DFT results

| Crystal | Symmetry | Method | Volume [Å³/atom] |
|---|---|---|---|
| YAgTe2 | P2/m | DFT-LDA | 29 |
| W3Mo6MnCr2 | Imm2 | MACE-MPA-0 (machine-learned potential) | 15 |
| hexagonal Mg₃Sc₃Cu₂ | P6̄2m | DFT (PBEsol) | 20 |
| TaMoGe2Si2 | C2/m | r2SCAN+SOC | 15 |